Calculated properties

Crystal	Space group	Case	Functional	Remark	Result
triclinic C4H8AsOPS2	P-1	-	r2SCAN+rVV10	-	electron occupation of the 4p subshell per arsenic atom 2.7; arsenic 4p band centre (filled states only, valence band top at zero) -2.63 eV; electron occupation of the 3p subshell per phosphorus atom 1.9; phosphorus 3p band centre (filled states only, valence band top at zero) -4.84 eV; electron occupation of the 2p subshell per oxygen atom 4.9; oxygen 2p band centre (filled states only, valence band top at zero) -2.88 eV
Sc3Ir2Ga4	C2/m	-	r2SCAN meta-GGA	metallic, and in good metals electrons carry most of the heat	Pugh ratio (K/G) 2.23; longitudinal elastic wave velocity (vl) 4.80 km s⁻¹; transverse wave speed cT 2.54 km s⁻¹; average sound velocity 2.84 km s⁻¹; Debye temperature θD 329 K; minimum lattice thermal conductivity κ_min 0.83 W m⁻¹ K⁻¹
trigonal CsMgRuCl6	P312	-	r2SCAN+rVV10	-	m* of holes parallel to the (001) plane 21 mₑ
hexagonal Sr3NbN3	P63/m	-	r2SCAN meta-GGA	-	elastic shear modulus 20.0 GPa; Young's modulus 54.2 GPa; Poisson's ratio ν 0.35; density ρ 4.46 g/cc; bulk modulus B 61.1 GPa; universal elastic anisotropy index 4.9
tetragonal Ni3Pd5	P4/mmm	-	r2SCAN meta-GGA	-	reflectance at 450 nm 64 %; reflectance at 550 nm 69 %; reflectance at 633 nm 72 %; reflectance at 650 nm 72 %
orthorhombic Ni3Pd3Pt2	Immm	-	r2SCAN meta-GGA	-	plasma frequency 5.55 eV; r.m.s. Fermi speed 3.58 ×10⁵ m/s; product of resistivity and mean free path 7.51 ×10⁻¹⁶ Ω m²; ωp,min 4.97 eV; ωp,max 5.90 eV; ρ0λ along the best axis 6.58 ×10⁻¹⁶ Ω m²
Tl2PoBr6	P21/c	-	r2SCAN+rVV10	-	E_form -0.77 eV atom⁻¹
orthorhombic BaSrAuSi3	Fmmm	-	r2SCAN meta-GGA	-	stiffness matrix element C11 163 GPa; stiffness matrix element C12 25.2 GPa; stiffness matrix element C13 35.3 GPa; stiffness matrix element C22 101 GPa; stiffness matrix element C23 29.6 GPa; stiffness matrix element C33 160 GPa
tetragonal ordered In0.1875Ga0.75Al0.0625	P4/mmm	-	r2SCAN meta-GGA	-	unscreened Drude ħω_p 8.19 eV; smallest principal Drude plasma energy ħω_p 5.79 eV; lowest plasmon energy 13.07 eV; localised surface plasmon Q factor (−ε1/ε2) for 633 nm light 2.2; fraction of incident sunlight absorbed by an opaque specimen 10 %; VLT (10 nm film) 9 %
cubic Cs3SbO3	P213	-	r2SCAN+rVV10	-	energy above hull (E_hull) 0.0 meV/atom; energy of cohesion 3.66 eV atom⁻¹; density ρ 5.05 g/cc; ΔHf (incl. SOC) -1.705 eV atom⁻¹
hexagonal MgHf4SnC2	P-6m2	119Sn Mössbauer spectroscopy	r2SCAN meta-GGA	-	Sn isomer shift relative to CaSnO3 or SnO2 2.02 mm/s; quadrupolar splitting for Sn 2.49 mm/s; Vzz(Sn) -30.0 ×10²¹ V/m²; Sn quadrupolar asymmetry parameter ηQ 0.00
rhombohedral La2CuFeO6	R-3	-	r2SCAN+U	-	electron occupation of the 5d subshell per lanthanum atom 1.1; lanthanum 5d band centre (filled states only, valence band top at zero) -3.24 eV; electron occupation of the 4f subshell per lanthanum atom 0.2; lanthanum 4f band centre (filled states only, valence band top at zero) -2.41 eV; electron occupation of the 3d subshell per copper atom 9.0; copper 3d band centre (filled states only, valence band top at zero) -4.69 eV